Calculated properties

SevenNet-0 (machine-learned potential) gives Co20FeMnNi2 (space group Amm2, No. 38) an E_form of 0.01 eV per atom.
PBEsol gives Tl2MnSiTe4 (space group I-42m) an E_form of -0.14 eV per atom.
optB86b-vdW predicts that C4NV4W (space group R-3m, No. 166) has an E_form of -0.52 eV per atom.
r2SCAN+rVV10 gives Ag2PdY3 (space group P4/mmm, No. 123) (remark: doubtful: it includes the strain energy of another functional's geometry) an E_form of -0.52 eV per atom.
MACE-MPA-0 (machine-learned potential) predicts that Al2Fe9Si (space group P-3m1, No. 164) has an E_form of -0.20 eV per atom.
WC predicts that SnGe4S5 (space group Immm) (remark: doubtful: it includes the strain energy of another functional's geometry) has an E_form of -0.39 eV per atom.
r²SCAN gives Ag2Co2CuIr (space group C2/m, No. 12) an E_form of 0.31 eV per atom.
PBEsol gives Nb3Ni2Si4Ta (space group Cm, No. 8) an E_form of -0.78 eV per atom.
r²SCAN predicts that AgCd2Cu3O4Si2Te4 (space group C2, No. 5) has an E_form of -0.78 eV per atom.
MACE-MPA-0 (machine-learned potential) gives Ta3Cr3C2N4 (space group P3m1) an E_form of -0.56 eV per atom.
LDA predicts that CoO4Re (space group Cmmm, No. 65) has an E_form of -1.78 eV per atom.
LAK predicts that K2O7PbSn2Sr (space group P3, No. 143) has an E_form of -1.90 eV per atom.
r²SCAN predicts that CuHfSn (space group P63mc, No. 186) has an E_form of -0.29 eV per atom.
r²SCAN gives PbMoF6 (space group R-3m) an E_form of -2.64 eV per atom.
SCAN+rVV10 predicts that AlGa3N2P2 (space group Pm, No. 6) (remark: doubtful: it includes the strain energy of another functional's geometry) has an E_form of -0.50 eV per atom.
r²SCAN gives B2Mn5Si (space group I4/mcm, No. 140) (remark: doubtful: it includes the strain energy of another functional's geometry) an E_form of -0.33 eV per atom.
r2SCAN+rVV10 predicts that Au4HfScSi2 (space group Amm2, No. 38) has an E_form of -0.50 eV per atom.
r²SCAN gives CaHfN2 (space group I41/amd, No. 141) an E_form of -1.70 eV per atom.
PET-OMat-S (machine-learned potential) predicts that Co7Sn (space group Fm-3m, No. 225) has an E_form of 0.13 eV per atom.
PBEsol gives Mn6NO (space group R-3) (remark: not the ground state; doubtful) an E_form of -0.31 eV per atom.
rSCAN predicts that CoNi6Sn (space group P4/mmm, No. 123) (remark: doubtful: it includes the strain energy of another functional's geometry) has an E_form of -0.05 eV per atom.
PBEsol predicts that Ag2InGaSeTe3 (space group P1) (P1 order with 50% unlike pairs) has an E_form of -0.22 eV per atom.
r2SCAN+SOC gives BaCdGa2Zn (space group Imm2, No. 44) an E_form of -0.38 eV per atom.
PBEsol predicts that Al3CdLa4 (space group C2/m, No. 12) has an E_form of -0.38 eV per atom.
PBEsol gives BaCo2O6Sr (space group P-6m2, No. 187) an E_form of -1.87 eV per atom.
r²SCAN predicts that InMn2Pd4Sb (space group R-3m, No. 166) has an E_form of -0.52 eV per atom.
PBEsol gives Bi4CoP4Rh3 (space group P1, No. 1) an E_form of -0.41 eV per atom.
PBEsol gives CaGaSn (space group P63/mmc, No. 194) an E_form of -0.55 eV per atom.
PBEsol gives TeZn (space group P6422, No. 181) an E_form of -0.27 eV per atom. Experimentally, TeZn (F-43m) has a formation enthalpy of -30 kcal/mol (298 K).
PET-OMAD-S+D3(BJ) (machine-learned potential) gives KPSr (space group P4/nmm, No. 129) an E_form of -0.74 eV per atom.
TM predicts that Al2AuPd (space group Fm-3m, No. 225) has an E_form of -0.54 eV per atom.
r2SCAN+rVV10 predicts that CoNbRu (space group P63/mmc, No. 194) has an E_form of -0.18 eV per atom.